Co3Ni5Sn4 [P3m1] was studied in SevenNet-l3i5 (machine-learned potential), where its lowest ω_opt(Γ) (< 0 if imaginary) equals 22.68 cm^-1.

AuBe5-type Ni₅U (under biaxial strain of +3% in the (001) plane) was studied in GAM, where its lowest ω_opt(Γ) (< 0 if imaginary) equals 98.55 cm^-1.

Within PBEsol, HfFe₅ intermetallic [F-43m] is found to have a lowest ω_opt(Γ) (< 0 if imaginary) of 166.5 cm^-1.

Within rev-vdW-DF2, the thallium lead fluoride TlPb₂F₅ [I4/mmm] is found to have a lowest ω_opt(Γ) (< 0 if imaginary) of 34.41 cm^-1.

Within SevenNet-0 (machine-learned potential), the cobalt silver sulfide Co₂AgS₄ [Fd-3m] is found to have a lowest ω_opt(Γ) (< 0 if imaginary) of 75.21 cm^-1.

Within r2SCAN, CoRu2Sb [Fm-3m] is found to have a lowest ω_opt(Γ) (< 0 if imaginary) of 184.8 cm^-1.

VZnCd₂Al₃ intermetallic [C2/m] was studied in SevenNet-l3i5 (machine-learned potential), where its lowest ω_opt(Γ) (< 0 if imaginary) equals 34.20 cm^-1.

Within MACE-MPA-0 (machine-learned potential), InSbTe₂ [P4/mmm] is found to have a lowest ω_opt(Γ) (< 0 if imaginary) of -60.39 cm^-1.

Within PBEsol, GeSiO4 [I41md] is found to have a lowest ω_opt(Γ) (< 0 if imaginary) of 183.1 cm^-1, a mean clamped-ion dielectric constant of 3.915, a n∞ (orientational average) of 1.978 and an extraordinary minus ordinary refractive index of 0.070.

SrCuZnAs2 [I-4m2] was studied in PET-MAD-S 1.6 (machine-learned potential), where its lowest ω_opt(Γ) (< 0 if imaginary) equals 72.64 cm^-1.

Within PBEsol, the magnesium zirconium nitride MgZr₄N₅ [Immm] is found to have a lowest ω_opt(Γ) (< 0 if imaginary) of 141.2 cm^-1.

Sc2AlN3 [Cmc21] was studied in PBEsol, where its lowest ω_opt(Γ) (< 0 if imaginary) equals 214.6 cm^-1.

GeSi12C [R3m] was studied in MACE-MPA-0 (machine-learned potential), where its lowest ω_opt(Γ) (< 0 if imaginary) equals 53.75 cm^-1.

Li2SiTe3 [Imm2] was studied in vdW-DF-C09, where its lowest ω_opt(Γ) (< 0 if imaginary) equals 35.76 cm^-1.

Within HSE06, SrCa3Co2Ag2N2 [Fmmm] is found to have a lowest ω_opt(Γ) (< 0 if imaginary) of 26.85 cm^-1.

SbO2IF8 [P21/c] (at 2 GPa) was studied in HSE06+D3(BJ), where its lowest ω_opt(Γ) (< 0 if imaginary) equals 44.68 cm^-1.